Sr2SiO4 (space group #70) was studied in rigid-ion Morse (force field), where its lowest optical phonon at the zone centre (negative if imaginary) equals 52.66 cm⁻¹. Within r2SCAN meta-GGA, a neutral Na vacancy (site 1 of 2) in KNa2YCl6 (space group R3) (30-atom cell) is found to have a net spin moment of the cell of 1 μB and a largest spin moment on one atom of 0.220 μB. Within MACE-MPA-0 (machine-learned potential), Nb2W5C7 (space group #187) is found to have a shear modulus (Hill average) of 194.6 GPa, a Young's modulus (Hill average) of 507.9 GPa, an elastic constant C11 of 705.9 GPa, an elastic constant C12 of 294.8 GPa, an elastic constant C13 of 275.5 GPa and an elastic constant C33 of 802.6 GPa. Within r2SCAN meta-GGA, the (100) surface of Al5AsSb4 (space group #44) (4.3 Å slab) is found to have an electron affinity of 3.67 eV.